formula & space group & case & theory & remark & γ$_{surf}$ [J/m2] \\
\hline
GaAsO4 & I41md & (100) surface & r2SCAN & - & 0.78 \\
Ba$_{4}$Bi$_{2}$Cd$_{2}$O$_{12}$ & Cm & (100) surface plane & r2SCAN & may be polar & 0.85 \\